Simulation summary

compound  space group  theory  remark  theoretical band gap [eV]
lithium scandium sulfide LiScS2  Cm, no. 8  hybrid DFT (HSE06)  -  2.34
Li3ScBi2  I-42d  hybrid DFT (HSE06)  -  1.55
samarium nickel tungsten oxide Sm4Ni3WO12  P-1, no. 2  hybrid DFT (HSE06)  4f levels left out  3.06
francium potassium lanthanum chloride Fr2KLaCl6  R-3, no. 148  r2SCAN0  -  7.40
thallium platinum selenide TlPt2Se3  P-3m1, no. 164  hybrid DFT (HSE06)  -  0.99
TiNF  Pmmn  hybrid DFT (HSE06)  -  1.71
La2MnAs2S  Pmmn, no. 59  DFT (r2SCAN)  -  0.00
platinum trifluoride  R-3, no. 148  hybrid DFT (HSE06)  -  2.45